First-principles data

Q: What does ωB97X-D3(BJ) give for the gas-phase ligand exchange AlH(CH3)2 + BBr3 → AlH(CH3)Br + BBr2CH3?
A: The length of the newly formed Al–Br bond in the first product is 2.26 Å, the Mayer bond order of the first product's new aluminum–bromine bond is 1.15, the q_Al (Hirshfeld, product 1) is 0.52 e, the length of the newly formed B–C bond in the second product is 1.55 Å, the Mayer bond index for the B-C bond formed in the second product is 1.23 and the Hirshfeld partial charge q(B) in the second product is 0.14 e.

Task: estimate the ωB97X-D3(BJ) result for the precursor complex in the gas-phase ligand metathesis of BH2Br with AlH3 giving BH3 and AlH2Br (singlet).
Answer: Al-Br internuclear distance for the bond formed in going from reactants to products 3.52 Å and bond order (Mayer) of the Al–Br bond formed on going from reactants to products 0.05